DFT results

C₂₆H₃₈N₄O₈P₂ (P1̄, #2) | r2SCAN+rVV10 | calculated direct band gap: 3.11 eV
copper(II) hydrogen selenite (P2₁/c, #14) | HSE06 hybrid DFT | calculated direct band gap: 4.34 eV
Mg1 O6 Rh2 Ru1 (R3, #146) | HSE06 hybrid DFT | calculated direct band gap: 1.77 eV
Ag1 Co1 F3 (R3̄c, #167) | HSE06 hybrid DFT | calculated direct band gap: 3.08 eV